Within harmonic transition-state theory on rev-vdW-DF2, the elementary step *N2H4 → 2 *NH2 on Mo(110) in the presence of 2.9 preadsorbed (CH3)3CN species per nm² (1.75 nm² of surface per periodic cell) (remark: this method missed its lab check on clean surfaces' barriers; any barrier to entering the layer is left out) is found to have a log10 of the reactive uptake coefficient at 300 °C, excluding site blocking by the layer of 0.0. the reaction Ir(MeCp)(cod)* → Ir(cod)* + (MeCp)* on Ir(211) precovered with 7.7 O per nm² (1.82 nm² cell, cod: 1,5-cyclooctadiene) was studied in harmonic transition-state theory on optB88-vdW//rev-vdW-DF2 (remark: the same calculation in rev-vdW-DF2 missed its lab check on clean surfaces' barriers; may be too fast, as any rise to the separated fragments isn't counted), where its log10 of the reactive uptake coefficient at 300 °C, excluding site blocking by the layer equals 0.0. Within harmonic transition-state theory on RPBE//rev-vdW-DF2, the surface reaction N2H4(ads) → 2 NH2(ads) on Ru(10-15) with 1.8 preadsorbed acetylacetonate ligands per nm² (1.69 nm² cell, acac: acetylacetonate) (remark: any barrier to entering the layer is left out) is found to have a log10 of the reactive uptake coefficient at 300 °C, excluding site blocking by the layer of 0.0. Rh(Me-amd)(CO)2(ads) → Rh(CH3NC(CH3)NCH2)(CO)2(ads) + H(ads) on the Rh(111) surface precovered with 11.4 Al atoms per nm² (1.57 nm² cell, Me-amd: N,N'-dimethylacetamidinate) was studied in harmonic transition-state theory on r²SCAN+rVV10//rev-vdW-DF2 (remark: the same calculation in rev-vdW-DF2 missed its lab check on clean surfaces' barriers; the layer has a lower arrangement that the search missed; the surface itself rearranges; the search may have missed a lower arrangement of the layer; the slab's lower magnetic state isn't used; may be too fast, as any rise to the separated fragments isn't counted), where its log10 of the fraction of gas-phase collisions with the surface that lead to reaction at 300 °C equals 0.0.